Computed values

According to r2SCAN meta-GGA, a neutral missing B atom in SnB2TiO6 (space group R-3) (40-atom supercell) has an average outward movement of the atoms coordinating the defect site of 0.393 angstrom and a largest displacement of a host atom of 0.620 angstrom. According to HSEsol, CaPd4Ga2Al(10-10) (space group R-3m) (slab thickness = 3.7 Å) (remark: doubtful) has a DOS within ~0.2 eV of EF of 0.276 states/eV per atom. According to r2SCAN meta-GGA, RuCuZn2 (space group C2/m) has an a-axis lattice constant of 4.657 angstrom, a unit-cell edge length b of 2.689 angstrom and a c-axis length of 8.519 angstrom. At the DFT-LDA level, neutral interstitial Se in Li2MnSnSe4 (space group I-4) (relative to the pure elements, supercell of 32 atoms) (remark: doubtful: it includes the strain energy of another functional's geometry) shows an energy of formation of 0.88 eV. According to SevenNet-0 (machine-learned potential), K2BC3N3 (space group Fdd2) has a formation energy of -0.32 eV atom⁻¹. At the HISS+SOC level, Ba2Sr3Ca4 (space group C2/m) shows a DOS within ~0.2 eV of EF of 1.059 states/eV per atom. At the HSE06 hybrid DFT level, the (100) surface of Rh8Co (space group I4/mmm) (8.0 Å film) (remark: not the ground state) shows a computed bandgap energy of 0.00 eV. At the MS2 level, Sr2MoO4 (space group Fmmm) shows a DOS within ~0.4 eV of EF of 0.361 states/eV per atom.